DFT results

ωB97X-D3(BJ) gives the transition state of the gas-phase reaction Si(OCH3)3(CH2CH2CH3) + SiH3OH → Si(OCH3)2(OSiH3)(CH2CH2CH3) + CH3OH (singlet path; second reactant: a molecular model of a lone silanol, in its smallest model; surface modeled: silica) a breaking silicon–oxygen bond distance of 1.83 Å, a Mayer bond order of the breaking Si–O bond of 0.75, a breaking hydrogen–oxygen bond distance of 1.27 Å, a Mayer bond order of the breaking H–O bond of 0.36, a forming Si–O bond length of 1.94 Å and a Mayer bond index for the forming Si-O bond of 0.66.
B3LYP-D4/C-PCM predicts that the second transition state in the aqueous cleavage of the Si-O bond of SiF3-OGe(OH)3 (a cluster model of SiGe's oxide) by acid hydrolysis with H3O⁺ (3 further explicit waters, etchant at 1 mol/L, associative path; at this point: H transfer) has a silicon–oxygen separation along the bond to the leaving group of 1.644 Å and an imaginary frequency magnitude of 398 cm⁻¹.